First-principles data

r2SCAN+rVV10 gives an N atom (in a molecule with no bond to the surface; bonded to H and 2 C) of intact adsorbed imidazole on Si(100)-(2×1), with one OH and one H on each dimer, and every OH on the same side of the row (coverage 0.85 per nm²) (remark: the surface is metastable, as it has a lower form) a N–H bond length of 1.01 Å, a d_min(N–C) of 1.35 Å, a longest N–C bond length of 1.37 Å and a height above the topmost non-hydrogen atom of the adsorbate-free surface of 1.8 Å.
r2SCAN+rVV10 gives a surface N atom (bonded to H and 2 Si; 0.3 Å below the adsorbate-free surface's top heavy atom) beside reacted SiMe2(NMe2)2 (split into C6H17N2Si (on N and Si) and H (on N)) on bare β-Si3N4(0001) (coverage 0.67 per nm²) (remark: the surface is metastable, as it has a lower form; other products may be lower) a N–H bond length of 1.01 Å, a d_min(N–Si) of 1.68 Å and a longest N–Si bond length of 1.73 Å.
r2SCAN+rVV10 gives an N atom (in NH2; bonded to 2 H, and to Ti of the surface; accepting an H bond from O) of the adsorbed product of the step NH3 → NH2* + H* (NH3 dissociates at a bond to H) on bare rutile TiO2(110) (coverage 0.87 per nm²) (remark: the product may have lower forms) a N–H bond length of 1.01 Å, an interatomic distance of the N-Ti bond (adsorbate to substrate) of 1.92 Å, a H-bond distance as acceptor, measured to the H on the donor O of 2.00 Å and a height above the topmost non-hydrogen atom of the adsorbate-free surface of 0.9 Å.
r2SCAN+rVV10 gives an N atom (in C4H12NO3Si; bonded to H, C and Si; accepting an H bond from O, donating an H bond to O) of the adsorbed product of the step O-SiH2(NHtBu)* + O3 → O-SiH(NHtBu)(OOOH)* (earlier: SiH2(NHtBu)2 binds at O-H and loses NHtBu as tBuNH2) on α-cristobalite SiO2(101) with 4.9 single silanols per nm² (coverage 0.61 per nm²) (remark: the product may have lower forms) a N–H bond length of 1.02 Å, a N–C bond length of 1.50 Å, a N–Si bond length of 1.74 Å, a H-bond distance as acceptor, measured to the H on the donor O of 1.62 Å, a H···O distance as donor D in D–H···O of 2.05 Å and a height above the topmost non-hydrogen atom of the adsorbate-free surface of 1.2 Å.